{"formula": "ordered BiSbTe1.5S1.5", "sg": "Cm, no. 8", "xc": "LDA", "remark": "doubtful: it includes the strain energy of another functional's geometry", "formation energy referenced to the R3m phases of BiSbTe3 and BiSbS3 [meV/atom]": 32.25}